Computed values

Calculations on C14H12Cl2O2 (P-1) with DFT-HSE06 yield a calculated band gap of 2.69 eV.
With r2SCAN+U, we obtain for CaV4O10 (Pmm2, No. 25) an elastic constant (C11) of 200 GPa, an elastic constant (C12) of 96.0 GPa, an elastic constant (C13) of 31.2 GPa, an elastic constant (C22) of 172 GPa, an elastic constant (C23) of 26.4 GPa and an elastic constant (C33) of 43.5 GPa.